According to r2SCAN, Cu₉Y₂Zn₈ [R3̄m, #166] has a phonon-limited resistivity at 300 K along the best direction in r2SCAN of 19.04 μΩ cm, a ratio of the highest to the lowest resistivity by direction in r2SCAN of 1.43, a phonon-limited resistivity at 77 K by Ziman's formula in r2SCAN of 4.18 μΩ cm, a rise of the phonon-limited resistivity with temperature at 300 K in r2SCAN of 0.354 % per K, a Drude lifetime of the electrons at 300 K of 11.6 fs and a plasma energy in r2SCAN of 4.21 eV.
According to r2SCAN, B₂NZr₂ [R3̄m, #166] has a phonon-limited resistivity at 300 K along the best direction in r2SCAN of 12.08 μΩ cm, a ratio of the highest to the lowest resistivity by direction in r2SCAN of 1.06, a phonon-limited resistivity at 77 K by Ziman's formula of 0.82 μΩ cm, a rise of the phonon-limited resistivity with temperature at 300 K in r2SCAN of 0.470 % per K, a Drude lifetime of the electrons at 300 K in r2SCAN of 11.3 fs and a plasma energy in r2SCAN of 5.88 eV.
At the r2SCAN level, Hf₂CH₂ [P3̄m1, #164] shows a phonon-limited resistivity at 300 K along the best direction in r2SCAN of 7.19 μΩ cm, a ratio of the highest to the lowest resistivity by direction in r2SCAN of 1.03, a phonon-limited resistivity at 77 K by Ziman's formula in r2SCAN of 0.84 μΩ cm, a rise of the phonon-limited resistivity with temperature at 300 K of 0.456 % per K, a Drude lifetime of the electrons at 300 K in r2SCAN of 30.6 fs and a plasma energy in r2SCAN of 4.69 eV.
According to r2SCAN, B₄V₃ [P4₂/nmc, #137] has a phonon-limited resistivity at 300 K along the best direction in r2SCAN of 12.44 μΩ cm.
According to r2SCAN, Cu₅PdZn₆ [P3̄m1, #164] has a phonon-limited resistivity at 300 K along the best direction in r2SCAN of 5.74 μΩ cm, a ratio of the highest to the lowest resistivity by direction in r2SCAN of 1.18, a phonon-limited resistivity at 77 K by Ziman's formula in r2SCAN of 1.20 μΩ cm, a rise of the phonon-limited resistivity with temperature at 300 K in r2SCAN of 0.348 % per K, a Drude lifetime of the electrons at 300 K of 10.4 fs and a plasma energy in r2SCAN of 8.81 eV.
According to r2SCAN, InNScZr [P6₃mc, #186] has a phonon-limited resistivity at 300 K along the best direction in r2SCAN of 10.37 μΩ cm, a ratio of the highest to the lowest resistivity by direction in r2SCAN of 19.15, a phonon-limited resistivity at 77 K by Ziman's formula in r2SCAN of 1.72 μΩ cm, a rise of the phonon-limited resistivity with temperature at 300 K in r2SCAN of 0.408 % per K, a Drude lifetime of the electrons at 300 K in r2SCAN of 24.1 fs and a plasma energy in r2SCAN of 3.66 eV.
At the r2SCAN level, Cu₂LiPt₂ [R3̄m, #166] shows a phonon-limited resistivity at 300 K along the best direction in r2SCAN of 3.14 μΩ cm, a ratio of the highest to the lowest resistivity by direction in r2SCAN of 7.17, a phonon-limited resistivity at 77 K by Ziman's formula in r2SCAN of 0.71 μΩ cm, a rise of the phonon-limited resistivity with temperature at 300 K in r2SCAN of 0.361 % per K, a Drude lifetime of the electrons at 300 K in r2SCAN of 24.0 fs and a plasma energy in r2SCAN of 6.81 eV.
According to r2SCAN, DyGaMg [P6̄2m, #189] has a phonon-limited resistivity at 300 K along the best direction in r2SCAN of 31.27 μΩ cm, a ratio of the highest to the lowest resistivity by direction in r2SCAN of 2.58, a phonon-limited resistivity at 77 K by Ziman's formula in r2SCAN of 9.67 μΩ cm, a rise of the phonon-limited resistivity with temperature at 300 K in r2SCAN of 0.353 % per K, a Drude lifetime of the electrons at 300 K in r2SCAN of 40.1 fs and a plasma energy in r2SCAN of 1.52 eV.
According to r2SCAN, SiTaTc [P6̄2m, #189] has a phonon-limited resistivity at 300 K along the best direction in r2SCAN of 78.45 μΩ cm, a ratio of the highest to the lowest resistivity by direction in r2SCAN of 2.60, a phonon-limited resistivity at 77 K by Ziman's formula in r2SCAN of 19.76 μΩ cm, a rise of the phonon-limited resistivity with temperature at 300 K in r2SCAN of 0.368 % per K, a Drude lifetime of the electrons at 300 K in r2SCAN of 4.6 fs and a plasma energy in r2SCAN of 2.84 eV.
At the r2SCAN level, Sb5Te4 [P-3m1] shows a phonon-limited resistivity at 300 K along the best direction in r2SCAN of 88.27 μΩ cm, a ratio of the highest to the lowest resistivity by direction in r2SCAN of 2.05, a phonon-limited resistivity at 77 K by Ziman's formula in r2SCAN of 24.89 μΩ cm, a rise of the phonon-limited resistivity with temperature at 300 K in r2SCAN of 0.338 % per K, a Drude lifetime of the electrons at 300 K in r2SCAN of 2.8 fs and a plasma energy in r2SCAN of 4.09 eV.
According to r2SCAN, Al₂B₇BeHo₂ [Amm2, #38] has a phonon-limited resistivity at 300 K along the best direction in r2SCAN of 5.55 μΩ cm, a ratio of the highest to the lowest resistivity by direction in r2SCAN of 5.61, a phonon-limited resistivity at 77 K by Ziman's formula in r2SCAN of 0.72 μΩ cm, a rise of the phonon-limited resistivity with temperature at 300 K of 0.534 % per K, a Drude lifetime of the electrons at 300 K in r2SCAN of 20.7 fs and a plasma energy in r2SCAN of 4.53 eV.
According to r2SCAN, Li4C4Bi [R-3m] has a phonon-limited resistivity at 300 K along the best direction in r2SCAN of 13.09 μΩ cm, a ratio of the highest to the lowest resistivity by direction in r2SCAN of 125.21, a phonon-limited resistivity at 77 K by Ziman's formula in r2SCAN of 1.84 μΩ cm, a rise of the phonon-limited resistivity with temperature at 300 K in r2SCAN of 0.522 % per K, a Drude lifetime of the electrons at 300 K in r2SCAN of 20.4 fs and a plasma energy in r2SCAN of 3.50 eV.
According to r2SCAN, Al₆Si₂Zn [C2/m, #12] has a phonon-limited resistivity at 300 K along the best direction in r2SCAN of 7.09 μΩ cm, a ratio of the highest to the lowest resistivity by direction in r2SCAN of 1.14, a phonon-limited resistivity at 77 K by Ziman's formula in r2SCAN of 0.99 μΩ cm, a rise of the phonon-limited resistivity with temperature at 300 K in r2SCAN of 0.376 % per K, a Drude lifetime of the electrons at 300 K in r2SCAN of 6.5 fs and a plasma energy in r2SCAN of 10.08 eV.
According to r2SCAN, AcGe₃Ni [I4mm, #107] has a phonon-limited resistivity at 300 K along the best direction in r2SCAN of 10.66 μΩ cm, a ratio of the highest to the lowest resistivity by direction in r2SCAN of 3.56, a phonon-limited resistivity at 77 K by Ziman's formula in r2SCAN of 2.31 μΩ cm, a rise of the phonon-limited resistivity with temperature at 300 K in r2SCAN of 0.358 % per K, a Drude lifetime of the electrons at 300 K in r2SCAN of 15.7 fs and a plasma energy in r2SCAN of 4.71 eV.
At the r2SCAN level, Hg₂K [Imma, #74] shows a phonon-limited resistivity at 300 K along the best direction in r2SCAN of 48.54 μΩ cm, a ratio of the highest to the lowest resistivity by direction in r2SCAN of 1.37, a phonon-limited resistivity at 77 K by Ziman's formula in r2SCAN of 14.13 μΩ cm, a rise of the phonon-limited resistivity with temperature at 300 K in r2SCAN of 0.335 % per K, a Drude lifetime of the electrons at 300 K in r2SCAN of 4.7 fs and a plasma energy in r2SCAN of 4.28 eV.
According to r2SCAN, B₈Mg₃Sc [P6/mmm, #191] has a phonon-limited resistivity at 300 K along the best direction in r2SCAN of 7.66 μΩ cm.
At the r2SCAN level, Hf3RuOs2 [Cmmm] shows a phonon-limited resistivity at 300 K along the best direction in r2SCAN of 4.59 μΩ cm.
At the r2SCAN level, HfTi3B4C2 [R3m] shows a phonon-limited resistivity at 300 K along the best direction in r2SCAN of 6.65 μΩ cm, a ratio of the highest to the lowest resistivity by direction in r2SCAN of 1.06, a phonon-limited resistivity at 77 K by Ziman's formula in r2SCAN of 0.27 μΩ cm, a rise of the phonon-limited resistivity with temperature at 300 K in r2SCAN of 0.548 % per K, a Drude lifetime of the electrons at 300 K of 46.3 fs and a plasma energy in r2SCAN of 3.90 eV.
At the r2SCAN level, B₈HgTi₅ [P6̄m2, #187] shows a phonon-limited resistivity at 300 K along the best direction in r2SCAN of 8.07 μΩ cm, a ratio of the highest to the lowest resistivity by direction in r2SCAN of 6.85, a phonon-limited resistivity at 77 K by Ziman's formula in r2SCAN of 1.17 μΩ cm, a rise of the phonon-limited resistivity with temperature at 300 K in r2SCAN of 0.433 % per K, a Drude lifetime of the electrons at 300 K in r2SCAN of 37.7 fs and a plasma energy in r2SCAN of 3.39 eV.
According to r2SCAN, Pd₅SmZn₂ [I4/mmm, #139] has a phonon-limited resistivity at 300 K along the best direction in r2SCAN of 14.53 μΩ cm, a ratio of the highest to the lowest resistivity by direction in r2SCAN of 1.17, a phonon-limited resistivity at 77 K by Ziman's formula in r2SCAN of 2.99 μΩ cm, a rise of the phonon-limited resistivity with temperature at 300 K in r2SCAN of 0.351 % per K, a Drude lifetime of the electrons at 300 K in r2SCAN of 22.1 fs and a plasma energy in r2SCAN of 3.70 eV.
According to r2SCAN, InNbS₂ [P6̄m2, #187] has a phonon-limited resistivity at 300 K along the best direction in r2SCAN of 66.87 μΩ cm, a ratio of the highest to the lowest resistivity by direction in r2SCAN of 1.09, a phonon-limited resistivity at 77 K by Ziman's formula in r2SCAN of 13.96 μΩ cm, a rise of the phonon-limited resistivity with temperature at 300 K in r2SCAN of 0.358 % per K, a Drude lifetime of the electrons at 300 K in r2SCAN of 7.0 fs and a plasma energy in r2SCAN of 3.14 eV.
At the r2SCAN level, Ag₃Al₃Zn₅ [P3m1, #156] shows a phonon-limited resistivity at 300 K along the best direction in r2SCAN of 8.74 μΩ cm, a ratio of the highest to the lowest resistivity by direction in r2SCAN of 1.23, a phonon-limited resistivity at 77 K by Ziman's formula in r2SCAN of 1.64 μΩ cm, a rise of the phonon-limited resistivity with temperature at 300 K in r2SCAN of 0.364 % per K, a Drude lifetime of the electrons at 300 K in r2SCAN of 10.1 fs and a plasma energy in r2SCAN of 6.97 eV.
According to r2SCAN, GaLi₂Mg [F4̄3m, #216] has a phonon-limited resistivity at 300 K along the best direction in r2SCAN of 8.99 μΩ cm, a ratio of the highest to the lowest resistivity by direction in r2SCAN of 1.00, a phonon-limited resistivity at 77 K by Ziman's formula in r2SCAN of 1.27 μΩ cm, a rise of the phonon-limited resistivity with temperature at 300 K in r2SCAN of 0.381 % per K, a Drude lifetime of the electrons at 300 K in r2SCAN of 13.2 fs and a plasma energy in r2SCAN of 6.43 eV.
At the r2SCAN level, La4InS3 [Pm-3m] shows a phonon-limited resistivity at 300 K along the best direction in r2SCAN of 23.07 μΩ cm, a ratio of the highest to the lowest resistivity by direction in r2SCAN of 1.00, a phonon-limited resistivity at 77 K by Ziman's formula in r2SCAN of 4.03 μΩ cm, a rise of the phonon-limited resistivity with temperature at 300 K in r2SCAN of 0.355 % per K, a Drude lifetime of the electrons at 300 K in r2SCAN of 26.4 fs and a plasma energy in r2SCAN of 2.83 eV.